bare Ru(0001), bis(ethylcyclopentadienyl)ruthenium adsorbed on a full inhibitor layer of butanoic acid (bound by nPrCOOH → C4H7O2* + ½ H2; 6.3 per nm²), less one molecule per cell,, 1.57 nm² cell, gas at 10 Pa
functional: transition-state theory on rev-vdW-DF2//r2SCAN+rVV10
remark: not checked against measurements; with estimated vibrations
log10 θeq of the intact molecule at 250 °C, neglecting reactions: -11.0

methyl-terminated amorphous SiO2 with residual OH (2.8 Si-CH3 and 1.4 OH per nm²), a model of SiOCH, H2 adsorbed on a full inhibitor layer of HCOOH (bound by HCOOH + OH* → CHO2* + H2O; 1.4 per nm²), 1.45 nm² supercell, gas pressure 10 Pa
functional: transition-state theory on HSE06-D3(BJ)//r2SCAN+rVV10
remark: r2SCAN+rVV10 missed its lab check on layers' densities and losses; one patch of a glass that a learned potential made; the slab may have a lower form
log10 θeq of the intact molecule at 250 °C, neglecting reactions: -6.8